BaRhSi [P213] (-2% biaxial strain in the (110) plane) was studied in r2SCAN meta-GGA, where its density of states within about 0.4 eV of the Fermi level equals 0.645 states/eV per atom, its energy relative to the unstrained cell equals 5.103 meV/atom and its mean in-plane stress, positive in tension equals -1.599 GPa.